1. clean monoclinic HfO2(001) slab, C atom (in C4F4; bonded to F and C, and to O of the surface) of reacted hexafluorobutadiene (split into C4F4 (on Hf and O) and 2 × F (on Hf)), coverage 0.95 per nm²: r2SCAN+rVV10 (remark: the surface is metastable, as it has a lower form; other products may be lower) C-F bond distance 1.30 Å, bonded C–C distance 1.45 Å, C(adsorbate)-O(surface) bond distance 1.24 Å, z − z(top heavy atom of the adsorbate-free surface) 1.2 Å